First-principles data

formula & case & theory & mean length of its Ga-N bonds to the surface (before the kick) [Å] & Bader charge of the kicked Ga (before the kick) [e] & mean Bader charge of the N bonded to it (before the kick) [e] \\
\hline
uncovered GaN(10-10) substrate & recoil ejection of Ga from the surface, kick along the outward normal to the Ga atom, which has 3 Ga-N bonds to the surface and lies 0.26 Å below the highest atom, 0.99 nm² cell at 0 K & r2SCAN & 1.87 & 1.49 & -1.55 \\